When SrEu4Mg (P4/mmm) (keeping the SrCa4Mg lattice) is calculated with DFT (PBEsol) (remark: doubtful: the average over energy may be far from the value at the Fermi level itself, and can even change the other way), the density of states within about 0.2 eV of the Fermi energy is 1.622 states/eV per atom and the spin polarization ratio near the Fermi energy is 53.81 %.
We ran HSE06 hybrid DFT on Pd5NiGe4 (Pm) and found that its density of states within about 0.2 eV of the Fermi energy is 0.145 states/eV per atom.
When Au2NiSn (R3m) (+5.4% shear strain between [1-100] and [0001]) is calculated with PBEsol+SOC, the density of states within about 0.2 eV of the Fermi energy is 0.563 states/eV per atom and the avg. Fermi velocity v_F is 5.952 10⁵ m/s.
We ran DFT-LDA on Sn2TiS4Se2 (C2/m) and found that its density of states within about 0.2 eV of the Fermi energy is 0.202 states/eV per atom.
When MoRu4Cu (I422) is calculated with HSE06 hybrid DFT, the density of states within about 0.2 eV of the Fermi energy is 0.907 states/eV per atom.
When Ba2ScBiN6 (P4/mmm) (+0.8% uniaxial strain along [110]) is calculated with DFT (PBEsol), the density of states within about 0.2 eV of the Fermi energy is 1.036 states/eV per atom, the energy difference ΔE with respect to the unstrained lattice is 0.153 meV/atom and the uniaxial tensile stress (negative in compression) is 0.453 GPa.
We ran DFT (PBEsol) on CoPt3 (P4/nmm) and found that its density of states within about 0.2 eV of the Fermi energy is 1.419 states/eV per atom, its spin polarization ratio near the Fermi energy is -14.55 %, its G_VRH is 81.51 GPa, its Young's modulus (Voigt–Reuss–Hill average) is 222.3 GPa, its c11 is 445.9 GPa and its c12 is 160.9 GPa.
When Cu5Sn (R32) (+1.5% shear strain between [1-100] and [0001]) is calculated with optB88-vdW, the density of states within about 0.2 eV of the Fermi energy is 0.278 states/eV per atom.
We ran r2SCAN meta-GGA on Nb4N3 (R-3m) and found that its density of states within about 0.2 eV of the Fermi energy is 0.432 states/eV per atom.
We ran rSCAN on γ-iron disilicide and found that its density of states within about 0.2 eV of the Fermi energy is 0.853 states/eV per atom and its avg. Fermi velocity v_F is 4.238 10⁵ m/s.
When CoNi4Ag3 (P4mm) (ε_biax = +3% in the (100) plane, all other strains zero) is calculated with DFT (PBEsol), the density of states within about 0.2 eV of the Fermi energy is 1.152 states/eV per atom, the spin polarization ratio near the Fermi energy is -67.32 %, the maximum local spin moment is 1.835 Bohr magnetons, the energy difference ΔE with respect to the unstrained lattice is 22.25 meV/atom and the mean in-plane normal stress in the tension-positive convention is 8.750 GPa.
When CePtIn2 (Cmcm) is calculated with DFT (PBEsol) (remark: doubtful: the average over energy may be far from the value at the Fermi level itself, and can even change the other way), the density of states within about 0.2 eV of the Fermi energy is 2.546 states/eV per atom.
We ran r2SCAN+D3(BJ) on NbSSe (P3m1) (keeping the MoSSe lattice) and found that its density of states within about 0.2 eV of the Fermi energy is 0.847 states/eV per atom.
We ran DFT-LDA on a 2D sheet of HfZrTaS6 and found that its density of states within about 0.2 eV of the Fermi energy is 0.353 states/eV per atom.
We ran LDA (VWN) on InGa2 (I4/mmm) (remark: doubtful) and found that its density of states within about 0.2 eV of the Fermi energy is 0.365 states/eV per atom and its avg. Fermi velocity v_F is 12.55 10⁵ m/s.
When ScHfIn4 (F-43m) is calculated with LAK, the density of states within about 0.2 eV of the Fermi energy is 0.424 states/eV per atom.
When Ag2Sn5 (C2/m) is calculated with HSE06 hybrid DFT, the density of states within about 0.2 eV of the Fermi energy is 0.352 states/eV per atom.
We ran DFT (PBEsol) on ZrRh6Al (P4/mmm) and found that its density of states within about 0.2 eV of the Fermi energy is 0.798 states/eV per atom.
We ran DFT (PBEsol) on Nb8Al (C2/m) (remark: doubtful: it relaxed to a cell whose proportions differ from the given one's by over 8%) and found that its density of states within about 0.2 eV of the Fermi energy is 1.011 states/eV per atom.
We ran r2SCAN meta-GGA on PbCu2O3 (Cmmm) (keeping the CaCu2O3 lattice) and found that its density of states within about 0.2 eV of the Fermi energy is 0.333 states/eV per atom.
When ScPtCuZn (F-43m) is calculated with DFT (PBEsol), the density of states within about 0.2 eV of the Fermi energy is 0.502 states/eV per atom and the avg. Fermi velocity v_F is 6.322 10⁵ m/s.
When ScPt6Cd (P4/mmm) is calculated with SCAN+rVV10, the density of states within about 0.2 eV of the Fermi energy is 0.710 states/eV per atom.
We ran DFT (PBEsol) on Co4PdPt (Cm) (keeping the Co4PdNi lattice) and found that its density of states within about 0.2 eV of the Fermi energy is 0.938 states/eV per atom, its spin polarization ratio near the Fermi energy is -63.70 % and its maximum local spin moment is 1.784 Bohr magnetons.
When MgLi5 (P-62m) is calculated with HSE12, the density of states within about 0.2 eV of the Fermi energy is 0.348 states/eV per atom.